Simulation summary

r2SCAN+rVV10 predicts that the reaction O-GaEt2* + NH3 → O-GaEt(NH2)* + C2H6 (co-reactant's ligand exchange; following O-H* + GaEt3 → O-GaEt2* + C2H6; the grafted Ga is bonded to one O and one OH of the surface) on low-cristobalite SiO₂(101) with 4.9 single silanol groups per square nanometre (1.63 nm² supercell) has a lower bound on the magnitude of the imaginary frequency at the transition state of 953 cm-1.